r2SCAN+D3(BJ) predicts that Ge on the Sb site (5-fold site) in Ir4Sb3SnSr2 (C222) (on 1 of 9 sublattice sites) has a DOS within ~0.4 eV of EF of 0.505 states/eV per atom.
BEEF-vdW predicts that IrSc6SeTe (P-62c) has a DOS within ~0.4 eV of EF of 1.063 states/eV per atom and a ΔE_mix vs. P-62m Sc6IrTe2 and P-62m Sc6IrSe2 of 8.876 meV/atom.